orthorhombic ZnKRbGe in Amm2 | DFT-PBEsol | formation energy -0.10 eV/atom